Simulation summary

TiN(001)/amorphous Al2O3/TiN(001) with an excess of 5.2 O atoms nm⁻², Al atom (bonded to 3 O at 1.72 to 1.77 Å and 1 N at 1.88 Å; bonded to the added N; 2.6 Å into the amorphous Al2O3 from the electrode's outer plane) at interstitial N (1.0 Å outside the electrode's outer plane) in a stack | PBEsol ΔSCF on r²SCAN geometries (remark: atoms' shifts narrowly missed their lab check; one small model of the interface; the stack has a lower, rebuilt form; includes a wider rearrangement of the stack; atoms move off their sites; the shift's zero is unsure by a few tenths of an eV; the frozen core made Al's shifts 12% off in test molecules) | core-level Al 2p binding-energy shift (relative to the mean line 3 to 5.5 Å from the metal in the amorphous Al2O3 without the defect): -0.76 eV | initial-state part of the Al 2p shift (relative to the mean line 3 to 5.5 Å from the metal in the amorphous Al2O3 without the defect): -0.47 eV | final-state (screening) part of the Al 2p shift (relative to the mean line 3 to 5.5 Å from the metal in the amorphous Al2O3 without the defect): -0.29 eV
gaseous ZrMe3⁺, singlet, cation of: trimethylzirconium | ωB97X-D3(BJ) | Hirshfeld charge on the Zr atom: 1.11 e | Hirshfeld charge on each methyl ligand: -0.04 e
H-precovered 4H-SiC(0001) surface with bilayer steps, bare only where the reaction needs open sites, reaction PH3(g) → PH2* + H* (dissociative adsorption; PH2 goes to the Si atom and H to the C atom) at an atom of a step's edge and the lower terrace's nearest (bare C and bare Si), surface supercell of 2.62 nm² | HSE06-D3(BJ)//r²SCAN+rVV10 (remark: not checked against measurements) | adsorption energy before reaction (negative if bound): -1.82 eV | reaction energy (from the separated reactants to the product): -3.97 eV
AlN(0001) surface terminated by NH2 on three quarters of the top Al and by NH3 on the remaining quarter, reaction N-H* + RuO4 → N-RuO3(OH)*, supercell area of 1.00 nm² | rev-vdW-DF2//r²SCAN+rVV10 (remark: not checked against measurements; the polar slab has an unscreened field) | reaction energy (from the separated reactants to the adsorbed products): 1.04 eV
gaseous Ru(iPrCp), name: (isopropylcyclopentadienyl)ruthenium | ωB97M-V without VV10//ωB97X-D3(BJ) (remark: not checked against measurements) | mean static electronic polarizability: 19.1 Å³
gas-phase dissociative electron attachment e⁻ + Zr(iPr)Cl3 → Zr(iPr)Cl2⁻ (rearranged) + Cl | PBE0-D3(BJ)//ωB97X-D3(BJ) (remark: not checked against measurements; a ground state's spin is unsure) | thermochemical threshold energy at 0 K: 4.20 eV
alpha-quartz SiO2 [P3221, No. 154], oxygen vacancy, lowest-energy structure taken separately for each charge | r²SCAN (remark: not checked against measurements) | lowest principal value of the elastic dipole (positive if it expands the crystal) (charge +2, Fermi level at the valence band top): -4.3 eV | middle principal value of the elastic dipole (positive if it expands the crystal) (charge +2, Fermi level at the valence band top): -0.9 eV | highest principal value of the elastic dipole (positive if it expands the crystal) (charge +2, Fermi level at the valence band top): 3.2 eV
AlN:Sc (16.7 cat%), layered hexagonal structure with the layers fixed flat, 0 GPa, Al40Sc8N48 quasirandom supercell, single configuration | r²SCAN+rVV10 (remark: not checked against measurements) | energy relative to the wurtzite phase: 142.7 meV per formula unit
the first transition state in the aqueous oxidation of the Ge-Si bond of Ge(OSiH3)2(SiH3)-SiH3 (a cluster model of SiGe under its native oxide) by HO2⁻, 3 further explicit waters, etchant at 1 mol/L, multistep oxidation; at this point: Si-O forms | B3LYP-D4/C-PCM | Ge-Si distance (bond to the leaving group): 2.399 Å | magnitude of the imaginary frequency: 65 cm-1
Cu (single atom) / free-standing pristine 1L 1T-HfSe2 | HSE06+rVV10 on r²SCAN+rVV10 geometries (remark: the same calculation in r2SCAN+rVV10 missed its lab check; may not be converged) | energy relative to the free atom (at the transition state for passing through): -0.24 eV
single In atom on freestanding 1H-MoTe2 monolayer with one Te vacancy in the top Te layer | RPBE on r²SCAN+rVV10 geometries (remark: not checked against measurements; assumes that the spin changes freely) | barrier to pass through the sheet from where it lands (from above): 3.36 eV | barrier to pass through the sheet from where it lands (from below): 2.75 eV
amorphous In2O3 with one O atom replaced by N, 4-fold O site, pre-defect In–O distances 2.17/2.18/2.29/2.37 Å | HSE06 (relaxed in HSE06) (remark: a learned potential made the glass; not checked against measurements, and a related check on crystals missed; one site in one model) | reaction energy of filling the O vacancy (negative if favourable) (from ½N2, charge +2 when empty and -1 when filled, Fermi level at the conduction band minimum): 3.40 eV
Sc-doped wurtzite GaN with Sc on 8.33% of cation sites, (0001) epitaxial film, +3% biaxial strain, alloy modeled by one Ga44Sc4N48 SQS | LDA (remark: not checked against measurements) | longitudinal sound speed along c at open circuit: 7.41 km/s
the gas-phase dissociation TaHCl4⁺ → TaHCl3 + Cl⁺ | ωB97M-V//ωB97X-D3(BJ) (remark: not checked against measurements) | dissociation energy at 0 K: 7.18 eV
Si0.5Ge0.5(100)-(2×1):H surface (one H per dimer atom), reaction Si-H* + BCl3 → Si-BCl2* + HCl (ligand exchange on a hydrogen-ended surface), surface supercell of 1.22 nm² | r²SCAN+rVV10 (remark: one random arrangement of the alloy) | zero-point correction to the activation barrier (from the adsorbed state): -0.07 eV | zero-point correction to the transition-state energy (relative to the separated reactants): -0.06 eV | zero-point correction to the adsorption energy before reaction: 0.01 eV | zero-point correction to the reaction energy (from the separated reactants to the separated products): -0.04 eV
gaseous Fe(PF3)3 | ωB97M(2)//PBE0-D3(BJ) | energy of the broken-symmetry singlet relative to the triplet: 61.1 kJ/mol